Compound; Symmetry; System; Functional; Remark; Result; measured
Cr2F5(100) surface; C2/c; -; r2SCAN+rVV10; -; ionization potential (IP) 5.03 eV; -
orthorhombic InS; -; -; r2SCAN+U+rVV10; -; "mass density 5.15 g cm⁻³; formation energy with respect to competing phases -35 meV atom⁻¹"; density = 5.18 g/cm³
Hf4YN4; I4/m; -; phonons alone in r2SCAN, at 300 K; -; r2SCAN electron mean free path at room temperature 6.9 nm; -
AlGa2Er6; Immm; -; r2SCAN+rVV10; 4f moments left out; magnetic moment 0.00 μ_B/atom; -
cubic ZrBaO3; -; -; r2SCAN, of the electrons alone, at long wavelengths; -; "n_max − n_min 0.000; index of refraction 2.117"; -
SnGa2MgN4; I-42m; -; DFT (r2SCAN); -; "lattice thermal conductivity κ_a at room temperature from r2SCAN BTE calculations 67.50 W/m·K; lattice thermal cond. κ_latt ∥ b (T = 300 K, r2SCAN, Boltzmann eq.) 67.50 W/m·K; κ_L along c at room temperature (r2SCAN-BTE) 69.71 W/m·K; thermal-conductivity-weighted median phonon mean free path at room temperature from r2SCAN BTE calculations 321.7 nm; isotope-pure κ_ph at room temperature, averaged over directions (BTE, r2SCAN) 75.76 W/m·K; proportion of heat-carrying phonon scattering due to four-phonon interactions in an r2SCAN BTE calculation at room temperature 3.0 %"; -
SnRb2O3; Cmcm; -; r2SCAN+rVV10; -; mean atomic volume 18.8 Å³ per atom; -
Cu2CaO4; I41/a; -; r2SCAN+rVV10; -; mean atomic volume 10.8 Å³ per atom; -
LiZn2AlSe4; I-42m; -; DFT (r2SCAN); -; "lattice thermal conductivity κ_a at room temperature from r2SCAN BTE calculations 10.53 W/m·K; lattice thermal cond. κ_latt ∥ b (T = 300 K, r2SCAN, Boltzmann eq.) 10.53 W/m·K; κ_L along c at room temperature (r2SCAN-BTE) 11.46 W/m·K; thermal-conductivity-weighted median phonon mean free path at room temperature from r2SCAN BTE calculations 136.1 nm; isotope-pure κ_ph at room temperature, averaged over directions (BTE, r2SCAN) 11.41 W/m·K; proportion of heat-carrying phonon scattering due to four-phonon interactions in an r2SCAN BTE calculation at room temperature 14.8 %"; -
BiSb3Te6; Pm; -; strained cells' stresses (r2SCAN+rVV10); -; longitudinal elastic constant c_l (input to AMSET) 55 GPa; -
FeGa; P4/mmm; -; r2SCAN+DMFT at 600 K with a fixed double counting, paramagnetic, from the conductivity under 0.5 eV; -; effective plasma frequency ω_p from the DMFT optical spectral weight below 0.5 eV 3.83 eV; -
Nb2BS; P63/mmc; -; DFT (r2SCAN); -; mean atomic volume 14.2 Å³ per atom; -
Ba3RhC3N3; P63/m; -; hybrid DFT (HSE06); -; theoretical band gap 0.97 eV; -
Rh2PuSi2; I4/mmm; -; DFT (r2SCAN); -; "median-to-maximum ratio of the plasma frequencies along the three principal axes 0.93; solar absorption efficiency of a flat surface 44 %; T_vis (daylight, 10 nm thick film) 28 %; plasmonic figure of merit −ε′/ε″ at 633 nm 0.18; reflectance R at λ = 633 nm 57 %; reflectance contrast between polarisations at 633 nm 10 points"; -
As2Te2Se; R-3m; -; an optimally tuned hybrid (PBE-based); -; "optimally tuned short-range exact-exchange fraction 16.3 %; spread of the Wannier function used for tuning 4.74 Å²"; -
HfScNaO4; Pmc21; -; DFT (r2SCAN); -; mean atomic volume 12.1 Å³ per atom; -
chalcopyrite GaCuTe2; -; -; r2SCANh, of the electrons alone, at long wavelengths; -; "n_max − n_min 0.002; index of refraction 3.153"; refractive index = 2.83 (at 2480 nm)
Bi4Te3S3; R3m; -; r2SCAN+rVV10; -; "thermal-conductivity-weighted median phonon mean free path at room temperature from r2SCAN BTE calculations 41.6 nm; isotope-pure κ_ph at room temperature, averaged over directions (BTE, r2SCAN) 1.61 W/m·K; proportion of heat-carrying phonon scattering due to four-phonon interactions in an r2SCAN BTE calculation at room temperature 10.0 %"; -
Mo3In2O12; Pbcn; -; r2SCANh; -; "theoretical minimum direct energy gap 5.42 eV; mass density 3.76 g cm⁻³; formation energy with respect to competing phases -48 meV atom⁻¹"; -
K2C2O4; Pbam; -; DFT (r2SCAN); -; "mass density 2.43 g cm⁻³; formation energy with respect to competing phases 33 meV atom⁻¹; E_coh 5.22 eV/atom"; -
IrNiZr(112) surface; Imma; nonmagnetic calculation; DFT (r2SCAN); -; E_vac − E_F 4.27 eV; -
In2Mg5Sr; Immm; -; DFT (r2SCAN); -; bulk modulus B 37 GPa; -
ZnMg4O5; C2/m; -; DFT (r2SCAN); -; max. principal κ_L (300 K, BTE, r2SCAN) 21.11 W/m·K; -
Ti5Fe11O24; P1; -; r2SCAN+U; -; "site magnetic moment (max.) 3.92 Bohr magnetons; magnetic polarization J 0.56 T; FM stabilisation energy against the most favourable competing order -91 meV per magnetic atom"; -